Simulation summary

Task: estimate the rev-vdW-DF2 result for the dissociation of adsorbed MoHO2Cl into adsorbed MoO2Cl and H on Mo(110) (remark: this method puts whole depositions too far uphill).
Answer: ΔE of reaction with adsorbates at infinite separation -0.22 eV

Task: estimate the RPBE//rev-vdW-DF2 result for the elementary step cyclo[CH(SiCl2)CHCHCHCH]_ads → Cp_ads + SiCl2_ads at the silicon-terminated CoSi2(111) surface (remark: not checked against measurements).
Answer: ΔE of reaction with adsorbates at infinite separation -0.17 eV

Task: estimate the rev-vdW-DF2 result for the Langmuir–Hinshelwood step cyclo[C(C(C)(CH3))CHCHC(CO)CHCH](a) + O(a) → cyclo[C(C(C)(CH2))CHCHC(CO)CHCH](a) + OH(a) over Ru(10-11) (remark: not checked against measurements).
Answer: ΔE of reaction with adsorbates at infinite separation 0.26 eV

Q: What does optB88-vdW//rev-vdW-DF2 give for H atom transfer from adsorbed CH3CH2CH2C to the Si-terminated Mo3Si(110) surface, leaving CH3CH2CHC* (remark: not checked against measurements)?
A: The ΔE of reaction with adsorbates at infinite separation is 0.24 eV.

Q: What does rev-vdW-DF2 give for the reaction SiIN(CH3)2* → N(CH3)2* + SiI* on Si-terminated tetragonal WSi2(112) (remark: not checked against measurements)?
A: The ΔE of reaction with adsorbates at infinite separation is -0.04 eV.

Q: What does optB88-vdW//rev-vdW-DF2 give for BH* → B* + H* on F-precovered Ir(211) (14.6 F/nm²) (1.09 nm² surface supercell) (remark: not checked against measurements; the layer rearranges into a higher form than its reference, and a lower one may exist; an adsorbed state may be short-lived; the layer has a lower arrangement that the search missed; the products may have a lower form, or attract)?
A: The ΔE of reaction with adsorbates at infinite separation is 1.15 eV.

Task: estimate the rev-vdW-DF2 result for the dissociation of adsorbed CHNH into adsorbed CNH and H on Ni(111) (remark: not checked against measurements).
Answer: ΔE of reaction with adsorbates at infinite separation -0.16 eV

Q: What does r2SCAN+rVV10//rev-vdW-DF2 give for the dissociation of adsorbed CH3C(O)CHC(O)CH2O into adsorbed CH3C(O)CHC(CH2)O and O on Cu(111) (remark: not checked against measurements)?
A: The ΔE of reaction with adsorbates at infinite separation is -0.10 eV.

Q: What does rev-vdW-DF2//r2SCAN+rVV10 give for the reaction Ru(tmm)(CO)3 → Ru(tmm)(CO)2* + CO (Ru(tmm)(CO)3 = tricarbonyl(trimethylenemethane)ruthenium) at a full inhibitor layer of butanoic acid (bound by nPrCOOH + OH* → C4H7O2* + H2O; 3.4 per nm²), less one molecule per cell, on non-crystalline SiO2 with 4.1 surface OH groups per square nanometer (1.45 nm² surface unit cell) (remark: not checked against measurements; one patch of a glass that a learned potential made; the slab has a lower form)?
A: The reaction energy with the products still adsorbed, referenced to the separated reactants is 0.94 eV and the overall energy change of reaction from isolated reactants to isolated products is 1.06 eV.

Q: What does optB88-vdW//rev-vdW-DF2 give for the reaction Co(tmeda)* → Co* + tmeda* on Al/Co-terminated CoAl(110) (tmeda: tetramethylethylenediamine) (remark: this method puts whole depositions too far uphill; the program warned about an electronic state)?
A: The ΔE of reaction with adsorbates at infinite separation is 0.84 eV.

Task: estimate the rev-vdW-DF2 result for the Rh(CH3)Cl2* + H* → RhCl2* + CH4* step on the (110) surface of RhAl with mixed Al/Rh termination (remark: this method puts whole depositions too far uphill).
Answer: ΔE of reaction with adsorbates at infinite separation -0.44 eV

Task: estimate the r2SCAN+rVV10 result for the reaction N-H* + Ru(dmpd)2 → N-Ru(dmpd)* + Hdmpd (Ru(dmpd)2 = bis(2,4-dimethylpentadienyl)ruthenium) on amorphous Si3N4 surface with 4.3 NH2 nm⁻² and 4.3 NH nm⁻² (1.16 nm² surface unit cell) (remark: not checked against measurements; its edge-sharing tetrahedra may be unusually reactive; one patch of a glass that a learned potential made; the slab has a lower form).
Answer: reaction energy with the products still adsorbed, referenced to the separated reactants -0.19 eV, overall energy change of reaction from isolated reactants to isolated products 1.30 eV, overall reaction energy, separated reactants to separated products (annealed surface) 1.19 eV and gaseous product desorption energy 1.50 eV

Q: What does optB88-vdW//rev-vdW-DF2 give for the surface reaction CHOH_ads → CH_ads + OH_ads over Rh(211) (remark: not checked against measurements)?
A: The ΔE of reaction with adsorbates at infinite separation is -0.72 eV.

Task: estimate the optB88-vdW//r2SCAN+rVV10 result for the reaction MoCl5 → MoCl4* + Cl* at a full inhibitor layer of acetic acid (bound by AcOH → C2H3O2* + ½ H2; 7.4 per nm²), less one molecule per cell, on W (110), bare (1.48 nm² surface unit cell) (remark: not checked against measurements; a product has no bond to the surface, and might desorb; the inhibitors move aside, over an unknown barrier).
Answer: reaction energy with the products still adsorbed, referenced to the separated reactants -1.54 eV

Q: What does rev-vdW-DF2 give for *MoCl4 + *SiI3 → *MoCl3 + *SiClI3 on Si-terminated tetragonal-phase MoSi2(112) (remark: this method puts whole depositions too far uphill; an adsorbate has partly split)?
A: The ΔE of reaction with adsorbates at infinite separation is -1.77 eV.

Task: estimate the rev-vdW-DF2//r2SCAN+rVV10 result for the reaction [C6H5S]* + Ru(tmm)(CO)3 → [C6H5S]Ru(tmm)(CO)2* + CO (Ru(tmm)(CO)3 = tricarbonyl(trimethylenemethane)ruthenium) at a full inhibitor layer of benzenethiol (bound by PhSH → C6H5S* + ½ H2; 2.8 per nm²) on bare TiN(100) (1.78 nm² cell) (remark: not checked against measurements; the separated products may be too high).
Answer: overall energy change of reaction from isolated reactants to isolated products 0.91 eV

Task: estimate the PBE0-D3(BJ) on r2SCAN+rVV10 geometries result for the reaction Ga-O + H2 → Ga-H + H-O of one molecule with one Ga-O bond in amorphous InGaZnO4 (at one 2.11 Å bond picked as typical, with the attacked Ga bonded to 5 O, and the leaving O to 1 Zn, 2 In and 1 Ga at angles of 98°, 110° and 139° to the bond) (remark: the same calculation in r2SCAN+rVV10 missed its lab check on reaction energies; a learned potential made the glass; other bonds change too; the search is unsure in glasses with a metal; reducing the cations instead may be far more favourable).
Answer: net reaction energy E_rxn (reference: molecule in vacuum and empty glass matrix, negative values favorable) 0.98 eV

Q: What does r2SCAN+rVV10 give for the etch step (*O)(*Si)(*SiH)SiH + F2(g) → (*O)(*Si)SiHF + *SiHF (F2 breaking the Si-Si dimer bond; O inserted in one of its back bonds) on Si(100)-(2×1) slab fully H-capped at the dimers, one H per dimer atom (surface unit cell of 1.18 nm²) (remark: not checked against measurements)?
A: The reaction energy relative to the separated reactants is -8.37 eV and the energy change of reaction from isolated reactants to product, best site found is -8.45 eV.